Simulation summary

formula & symmetry & case & theory & remark & atomic volume [Å³ per atom] \\
\hline
MnVFeSi & Pmm2 & 2 + 2 superlattice & GGA-PBEsol & doubtful & 11 \\